DFT results

formula, symmetry, system, expt., theory, remark, result
CsCuSe, "Cmcm, orthorhombic", -, -, HSE06, -, calculated largest gap near EF 2.692 eV; calculated HOMO-LUMO gap 2.692 eV
Ga₃Mg₂Pd, "P6₃/mmc, hexagonal", "(101̄0) slab, 13.6 Å thick layer", -, r2SCAN, -, electronic DOS in a window of about ±0.2 eV centered on the Fermi energy 0.248 states/eV per atom
AgInLaMg, "F4̄3m, cubic", "(110) slab, 5.1 Å thick layer", -, HSE06, -, electronic DOS in a window of about ±0.2 eV centered on the Fermi energy 0.863 states/eV per atom
C₂SeSnV₄, "P6̄m2, hexagonal", "P_{C}, substituted fraction x = 1/8", -, PBEsol, -, ΔE_sub 0.50 eV
AuCaSnY, "F4̄3m, cubic", "(110) slab, 10.3 Å thick layer", -, LDA, doubtful: it includes the strain energy of another functional's geometry, γ_surf 0.86 J/m2
ilmenite MgO₃Ti, -, "Ag_{Mg}, substituted fraction x = 1/8", "undoped MgO3Ti (geikielite, R-3): band gap = 3.7 eV", HSE06, -, calculated largest gap near EF 2.600 eV; calculated HOMO-LUMO gap 1.265 eV; total spin magnetic moment of the cell 1 μ_B; largest local magnetic moment (spin contribution) 0.528 μ_B
O₃Sr, "Aea2, orthorhombic", -, -, r2SCAN, -, cell volume per atom 14.3 Å³ per atom
AlNbNiRu, "F4̄3m, cubic", "(110) slab, 6.4 Å thick layer", -, LDA, doubtful: it includes the strain energy of another functional's geometry, γ_surf 2.20 J/m2
AsGa₃In₂Sb₄, "R3m, rhombohedral", "(112̄0) slab, 6.6 Å thick layer", -, HSEsol, -, E_vac − E_CBM 4.41 eV
Pb₃SeTe₂, "P4/nmm, tetragonal", "(001) slab, 18.8 Å thick layer", -, r2SCAN, doubtful, γ_surf 0.21 J/m2
C₇GeSi₆Sn₂, "Cm, monoclinic", "N_{C} (site 2 of 7), substituted fraction x = 1/14", -, HSE06, doubtful: the cell isn't fully relaxed, electronic DOS in a window of about ±0.4 eV centered on the Fermi energy 0.093 states/eV per atom
CaO₈V₂Zr, "I4̄m2, tetragonal", "(100) slab, 7.0 Å thick layer", -, r2SCAN, -, calculated E_gap 3.18 eV
Cu₆Mn₃Ni₆Sc, "R3, rhombohedral", -, -, PET-OMat-S (machine-learned potential), -, shear sound speed (polycrystalline) 2.148 km s⁻¹; Debye temperature from elastic wave velocities 310.8 K
V7Fe6, R-3m, -, -, PBEsol, -, net magnetic moment μ 0.33 Bohr magnetons per atom
Pd₂Ti, "I4/mmm, tetragonal", -, -, HISS, -, calculated E_gap 0.00 eV
Zn2In3MnS8, R-3m, -, -, PET-OMat-S (machine-learned potential), -, E_form -0.60 eV atom⁻¹
AlBaFO₄Sr₂, "I4/mcm, tetragonal", -, -, HSE06, -, unit cell dimension a 6.902 Å; c 11.20 Å
TiZr8, P6/mmm, -, -, r2SCAN, -, unit cell dimension a 8.646 Å; c 3.110 Å; crystallographic density Dx 6.415 g/cc; nearest-neighbor distance averaged over all atoms 2.927 Å; mean bond length at the Zr site for 11-fold coordination 3.169 Å
In₂Mg₆Zn, "P6̄2m, hexagonal", "V_{Mg}⁰ (12-fold site), 27-atom host supercell", -, HSE06, -, electronic DOS in a window of about ±0.4 eV centered on the Fermi energy 0.358 states/eV per atom
hexagonal H₃LaO₃, -, "V_{H}⁰, pure-element reservoirs, 28-atom supercell", -, mBEEF, doubtful: it includes the strain energy of another functional's geometry, E_f 2.55 eV
FePdNi6, P-6m2, "neutral Ni vacancy (site 1 of 2), 24-atom cell", -, PBEsol, doubtful, total spin magnetic moment of the cell 20.42 μ_B
GaPt₂Zr₂, "C2/c, monoclinic", "(100) slab, 8.8 Å thick layer", -, PBEsol, -, electronic DOS in a window of about ±0.2 eV centered on the Fermi energy 0.734 states/eV per atom
Co₃Ru₂, "Immm, orthorhombic", "(001) slab, 12.6 Å thick layer", -, HSE06, -, net magnetic moment μ 1.75 Bohr magnetons per atom
HfV₄Zr, "F4̄3m, cubic", "Ti_{Hf}, substituted fraction x = 1/4", -, PBEsol, -, electronic DOS in a window of about ±0.4 eV centered on the Fermi energy 1.805 states/eV per atom
SrPtAs, I41md, "(100) surface, 12.8 Å film", -, r2SCAN, doubtful, electronic DOS in a window of about ±0.2 eV centered on the Fermi energy 0.412 states/eV per atom
CuAl2-type AgIn₂, -, "Ti_{In}, substituted fraction x = 1/16", -, r2SCAN, doubtful, ΔE_sub 0.62 eV
Y6FeSn2, P-62m, "(10-10) surface, 20.9 Å film", -, HSE06, doubtful, work function φ 3.11 eV
NiPdAl2, P21, -, -, MS-B86bl, -, electronic DOS in a window of about ±0.4 eV centered on the Fermi energy 0.332 states/eV per atom
MnNi3, P63/mmc, "(0001) surface, 6.1 Å film", -, r2SCAN+rVV10, -, largest local magnetic moment (spin contribution) 3.920 μ_B
N₂OZr₆, "Pnnm, orthorhombic", "(001) slab, 4.9 Å thick layer", -, PBEsol, -, calculated E_gap 0.00 eV
KLiMgO₂, "C2/m, monoclinic", "(100) slab, 9.3 Å thick layer", -, r2SCAN, -, E_vac − E_CBM 1.28 eV
Al₄Co₂Fe, "I4/mmm, tetragonal", "Xeᵢ⁰, 28-atom host supercell", -, r2SCAN, doubtful, electronic DOS in a window of about ±0.4 eV centered on the Fermi energy 0.418 states/eV per atom; spin polarization near the Fermi level 1.26 %; total spin magnetic moment of the cell 0.118 μ_B; largest local magnetic moment (spin contribution) 1.496 μ_B